Computed values

MgSc<sub>2</sub>Sn (space group P4/mmm) | PBEsol | θ<sub>D</sub>^el 359.5 K
YInSTe (space group R3m) | HSE06 | θ<sub>D</sub>^el 174.7 K
Rb<sub>3</sub>SbTe<sub>3</sub> (space group R3m) | PBEsol | θ<sub>D</sub>^el 120.4 K
TiRu<sub>7</sub> (space group Fmm2) | PBEsol | θ<sub>D</sub>^el 531.8 K
Mg<sub>2</sub>Rh<sub>3</sub>In (space group Cmmm) | HSE12s | θ<sub>D</sub>^el 405.3 K
NbGe<sub>2</sub> (space group Fddd) | HSE06 | θ<sub>D</sub>^el 468.7 K
MgSiO3 post-perovskite (space group Cmcm) | r²SCAN | θ<sub>D</sub>^el 924.9 K [measured: MgSiO3 (phase not stated): Debye temperature 710 K]
GaAl<sub>3</sub>PN<sub>3</sub> (space group Pm) | PET-OMAD-S (machine-learned potential) | θ<sub>D</sub>^el 645.4 K
Ta<sub>3</sub>In (space group P4/mmm) | HSE06 | θ<sub>D</sub>^el 303.4 K
RbIrSe<sub>2</sub> (space group R3m) | PBEsol | θ<sub>D</sub>^el 240.3 K
ZrRuSi (space group Pnma) | r²SCAN | θ<sub>D</sub>^el 456.7 K
WCu<sub>2</sub>Ag (space group P4/mmm) | HSE06 | θ<sub>D</sub>^el 285.8 K
YCoGa2 (space group Cmcm) | PBEsol | θ<sub>D</sub>^el 305.6 K
ZnPtNi<sub>2</sub>N (space group P4/mmm) | r²SCAN | θ<sub>D</sub>^el 349.3 K
Ti<sub>2</sub>HfNi (space group P4/mmm) | PBEsol | θ<sub>D</sub>^el 350.6 K
Na<sub>2</sub>AcYTe<sub>2</sub>S<sub>2</sub> (space group P2/m) | PBEsol | θ<sub>D</sub>^el 220.2 K
Mg<sub>2</sub>Zn<sub>3</sub>SSe<sub>4</sub> (space group R3m) | PBEsol | θ<sub>D</sub>^el 262.2 K
GeZr<sub>2</sub>C<sub>3</sub> (space group P3m1) | PBEsol | θ<sub>D</sub>^el 391.8 K
Ir<sub>2</sub>InPb (space group P4/mmm) | vdW-DF-cx | θ<sub>D</sub>^el 218.2 K
KBrCl2 (space group R-3m) | LDA | θ<sub>D</sub>^el 179.4 K
NbSi<sub>3</sub>C<sub>3</sub>Sn (space group Pm) | PBEsol | θ<sub>D</sub>^el 539.5 K
KLiCdO2 (space group P3m1) | PBEsol | θ<sub>D</sub>^el 372.5 K
KIrSe2 (space group R-3m) | PBEsol | θ<sub>D</sub>^el 256.1 K
Ba<sub>2</sub>PtH<sub>4</sub> (space group I4/mmm) | BLYP+D3(BJ)-ATM | θ<sub>D</sub>^el 184.7 K